DFT results

At the evGW0@r²SCAN level, SrTaNO₂ (Ima2) ((001) plane strained biaxially by -4.5%, remaining dimensions unchanged) shows a calculated smallest direct gap of 2.108 eV. When unstrained SrTaNO2 (perovskite, I4/mcm) is measured, the optical gap is 2.1 eV (powder, from absorption onset wavelength, diffuse reflectance).
According to rVV10, C₆Br₆ (P2₁/c) (ε_biax = +0.75% in the (100) plane) has a hole mass (harmonic mean over directions) of 1.901 m_e.